* InCdTiCl6 (P312), (11-20) surface, 13.2 Å film: r2SCAN+rVV10 magnetic moment per atom 0.11 μB per atom
* Fe2MoPt3 (P4/mmm), (110)-oriented surface, 5.7 Å thick film: DFT (r2SCAN) (remark: doubtful: the cells may be in different spin or electronic states, so their differences needn't come from the stated change) magnetic moment per atom 1.26 μB per atom
* CeCu2LiP2, (11-20) slab, roughly 8 Å in thickness, outermost Ce sites occupied by La: DFT (r2SCAN) magnetic moment per atom 0.08 μB per atom
* CrSi (P4/nmm), (001)-oriented surface, 10.3 Å thick film: DFT (LDA) magnetic moment per atom 0.53 μB per atom
* Co2RbSe2 (I4/mmm), (101)-oriented surface, 11.0 Å thick film: HISS magnetic moment per atom 1.00 μB per atom
* As2CuZr6, (10-10) slab, thickness ≈ 13 Å, indices referred to the ordered cell, Nb substituted for the outermost Zr: DFT (PBEsol) (remark: doubtful) magnetic moment per atom 0.12 μB per atom
* Co5Mo (P-62m), (10-10)-oriented surface, 11.3 Å thick film: hybrid DFT (HSE06) magnetic moment per atom 1.53 μB per atom
* gamma-MnO2 (C2/m), (001) surface, 10.5 Å film: DFT (LDA) (remark: not the ground state) magnetic moment per atom 1.00 μB per atom